First-principles data

r2SCAN gives RbKF2 [R-3m] a valence-band separation E_v1 − E_v2 of 0.00 eV.
r2SCAN gives NiSi3P4 [I-42m] a valence-band separation E_v1 − E_v2 of 0.00 eV.
r2SCAN+rVV10 gives monoclinic C7H8Cl3N [P2_1/c] a valence-band separation E_v1 − E_v2 of 0.00 eV.
r2SCAN gives orthorhombic ordered Ge0.5Si0.5 [Pmma] a valence-band separation E_v1 − E_v2 of 0.03 eV.
r2SCAN predicts that monoclinic ThZrN2Te [P2_1/m] has a valence-band separation E_v1 − E_v2 of 0.62 eV.
r2SCAN+rVV10 gives Li4AuI5 [R3m] a valence-band separation E_v1 − E_v2 of 0.00 eV.
r2SCAN+rVV10 gives monoclinic C4H6N11NaO2 [C2/c] a valence-band separation E_v1 − E_v2 of 0.69 eV.
r2SCAN+rVV10 gives Ba2AsP [Cm] a valence-band separation E_v1 − E_v2 of 1.01 eV.
r2SCAN+rVV10 gives orthorhombic ordered Cd0.5Zn0.5Se [Pmn2_1] a valence-band separation E_v1 − E_v2 of 0.06 eV.
r2SCAN gives SrZr(AsO4)2 [P-3m1] a valence-band separation E_v1 − E_v2 of 0.05 eV.
r2SCAN+rVV10 predicts that triclinic C16H16F3NO4 [P-1] has a valence-band separation E_v1 − E_v2 of 0.03 eV.
r2SCAN gives tetragonal CsGaH4 [P4_2/nmc] a valence-band separation E_v1 − E_v2 of 0.00 eV.
r2SCAN+rVV10 gives rhombohedral ordered Ba0.8Ca0.2Cl2 [R-3m] a valence-band separation E_v1 − E_v2 of 0.10 eV.
r2SCAN+rVV10 predicts that rhombohedral SrCaAsI [R3m] has a valence-band separation E_v1 − E_v2 of 0.00 eV.
r2SCAN+rVV10 predicts that monoclinic RbSb2 [C2/m] has a valence-band separation E_v1 − E_v2 of 0.99 eV.
r2SCAN predicts that Tl2MgHfO6 [R3] has a valence-band separation E_v1 − E_v2 of 0.00 eV.